Simulation summary

Compound & Symmetry & Case & Theory & Result \\
\hline
cubic perovskite CsCdF3 & Pm-3m & -2% biaxial strain in the (001) plane & DFT (PBEsol) & energy relative to the unstrained cell 6.761 meV/atom; mean in-plane stress, positive in tension -2.829 GPa \\
Sc$_{2}$GaN$_{3}$ & #164 & - & DFT (PBE) & bulk modulus 200 GPa \\
LuNbSe4 & P-6m2 & +0.5% biaxial strain in the (0001) plane & PBE+rVV10L & density of states within about 0.2 eV of the Fermi level 1.090 states/eV per atom \\
hafnium germanate & #166 & on the lattice of HfZrO4 & LAK & electron effective mass 0.33 electron masses \\